First-principles data

polar orthorhombic (Pca21) Hf₀.₅Zr₀.₅O₂, (011) thin film, in-plane biaxial strain -2%, one Hf₁₆Zr₁₆O₆₄ quasirandom supercell, homogeneous ferroelectric switching with the path passing through the tetragonal polymorph / DFT-PBEsol (remark: the same calculation in r2SCAN+rVV10 missed its lab check; real films switch at far lower fields) / intrinsic coercive field from the path's steepest slope (forward) 13.0 MV/cm / intrinsic coercive field from the path's steepest slope (backward) 13.5 MV/cm